Calculated properties

## V_S–O complex near the a-SiO$_{2}$/1L-MoS$_{2}$ interface, 1.5 Å from interface 1, on the MoS$_{2}$ monolayer side
r2SCAN+rVV10 results
remark: one site in one model; shallow levels aren't counted
stable charge across the gap of monolayer MoS2: 0.00 e

## H_i near the a-HfO$_{2}$/1L-MoS$_{2}$ interface, d = 0.5 Å from interface 2 into a-HfO$_{2}$, bonding: 1 O (q = +1), 1 S (q = -1)
r2SCAN+rVV10 results
remark: one site in one model; shallow levels aren't counted
stable charge across the gap of monolayer MoS2: 1 e